First-principles data

2H-MoTe2 (P63/mmc) with Zr on 4.17% of the Mo sites (5.4×10²⁰ cm⁻³), bulk layered crystal, periodic array of neutral dopants, at the undoped r2SCAN+rVV10 lattice, site symmetry mm2, no spin-orbit coupling by TASK on r²SCAN+rVV10 geometries (remark: not checked against measurements; another form is close in energy, and other methods may prefer it) => Zr character of the CBM 0.6 %, exchange splitting of the conduction band minimum (minority minus majority spin) 0.080 eV